DFT results

We ran RPBE-D3//r2SCAN+rVV10 on the SF₆ adsorption complex on an amorphous SiO₂ surface carrying Si-CH₃ groups (4.1 groups/nm²) (coverage 0.69 per nm², intact) (remark: not checked against measurements; one small patch, and a learned potential made the glass) and found that its adsorption energy (negative if bound) is -0.28 eV. When Si2H6 adsorbed on Si-terminated tetragonal MoSi2(112) is calculated with RPBE//rev-vdW-DF2 (remark: the same calculation in rev-vdW-DF2 missed its lab check), the adsorption energy E_ads (negative = bound) is 0.21 eV and the reaction energy of formation from gaseous SiH₄ and gaseous H₂ is 0.33 eV. When the NO adsorbate on a Ni/Si-terminated NiSi(010) slab (bulk axes b < a < c) is calculated with r2SCAN+rVV10//rev-vdW-DF2 (remark: the same calculation in rev-vdW-DF2 missed its lab check), the adsorption energy E_ads (negative = bound) is -2.76 eV and the formation energy E_f with respect to gaseous NH₃, H₂O and H₂ is 1.70 eV. When SiMe2(NMe2)2 adsorbed on β-Si3N4(0001) with 6.0 F and 6.0 NH per nm² (coverage 0.67 per nm², intact) is calculated with HSE06-D3//r2SCAN+rVV10 (remark: not checked against measurements), the adsorption energy (negative if bound) is -0.55 eV. When AlMeCl2 adsorbed on fluorinated α-Al2O3(0001), with 15.3 bridging F per nm² (coverage 0.73 per nm², intact) is calculated with ωB97M-V//r2SCAN+rVV10 (remark: not checked against measurements; counts from the monomer, though the vapour can be largely dimers), the adsorption energy (negative if bound) is -0.45 eV. We ran optB88-vdW//rev-vdW-DF2 on Si2H6 adsorbed on Ru(0001) precovered with 2.5 acac per nm² (1.59 nm² cell, acac: acetylacetonate) (remark: the same calculation in rev-vdW-DF2 missed its lab check on clean surfaces; an adsorbate has partly split; an adsorbed state may be short-lived; it may split as it lands) and found that its adsorption energy E_ads (negative = bound) is -3.82 eV. When Hf(OEt)4 adsorbed on TiN(111), with a full layer of O in the places of the next N (coverage 0.68 per nm², intact) is calculated with rev-vdW-DF2 (remark: not checked against measurements; an idealized termination; counts from the monomer, though the vapour can be largely dimers; at best metastable, as a reacted form is lower in r2SCAN+rVV10; a bond of the surface opens), the adsorption energy (negative if bound) is -1.66 eV. We ran r2SCAN+rVV10//rev-vdW-DF2 on MoF₅ surface species on a Mo₃Si(110) slab with silicon termination (remark: the same calculation in rev-vdW-DF2 missed its lab check; some starts fell apart, so it may be short-lived) and found that its adsorption energy E_ads (negative = bound) is -3.13 eV and its formation energy relative to Mo(s), HF(g) and H₂(g) is -3.98 eV. When SiH₃(NiPr₂) adsorbed on CH₃-terminated Si(111), with one CH₃ on each top Si atom (coverage 0.87 per nm², intact) is calculated with rev-vdW-DF2//r2SCAN+rVV10 (remark: not checked against measurements), the adsorption energy (negative if bound) is -0.39 eV. We ran rev-vdW-DF2 on CH4 adsorbed on Al-terminated θ-CuAl2(001) precovered with 8.2 CH3 per nm² (1.46 nm² cell) (remark: this method missed its lab check on clean surfaces) and found that its adsorption energy E_ads (negative = bound) is -0.13 eV and its change in adsorbate binding energy from the clean surface (positive = weakened, negative = strengthened) is -0.01 eV. When H2O2 adsorbed on bare InP(110) (coverage 0.68 per nm², intact) is calculated with r2SCAN+rVV10 (remark: this method missed its lab check; at best metastable, as a reacted form is lower in r2SCAN+rVV10), the adsorption energy (negative if bound) is -0.96 eV. When atomic H adsorbed on bare Pd(111) (coverage 0.95 per nm²) is calculated with RPA@PBEsol//r2SCAN+rVV10, the adsorption energy (negative if bound) is -2.85 eV. We ran RPBE-D3//r2SCAN+rVV10 on NH₃ adsorbate on a bare m-ZrO₂(001) slab (coverage 0.93 per nm², intact) (remark: the surface is metastable, as it has a lower form) and found that its adsorption energy (negative if bound) is -1.23 eV. When Si(OEt)4 adsorbed on 4H-SiC(0001), with one H on each top Si atom (coverage 0.64 per nm², intact) is calculated with RPBE-D3//r2SCAN+rVV10 (remark: not checked against measurements), the adsorption energy (negative if bound) is -0.60 eV. We ran vdW-DF2 on TiCl4 adsorbed on bare IrO2(110) (coverage 0.83 per nm², intact) (remark: the same calculation in r2SCAN+rVV10 missed its lab check; partly dissociated, with a bond stretched by over 18%; the thin slab distorts; at best metastable, as a reacted form is lower in r2SCAN+rVV10) and found that its adsorption energy (negative if bound) is -1.12 eV. When acetylacetone (enol) adsorbed on hydroxylated β-Ga2O3(010), with 5.8 terminal OH and 5.8 bridging OH per nm² (coverage 0.73 per nm², intact) is calculated with rev-vdW-DF2//r2SCAN+rVV10 (remark: not checked against measurements; at best metastable, as a reacted form is lower in r2SCAN+rVV10), the adsorption energy (negative if bound) is -0.88 eV.